Computed values

## LiSbS₂ (space group C2/c)
rev-vdW-DF2 results
theoretical E_gap: 0.00 eV